First-principles data

Compound, Symmetry, Case, Functional, Result
MgYScPt₂, I4̄m2, "under biaxial strain of +1.5% in the (001) plane, other dimensions fixed", PBEsol, mean density of states in a window of roughly ±0.2 eV centred on EF 0.721 states/eV per atom; strain energy 5.810 meV/atom; avg. in-plane stress (+ = tension) 2.915 GPa
MgZn₃S₄, Pm, -, PBEsol+U, volume per atom 19.7 Å3/atom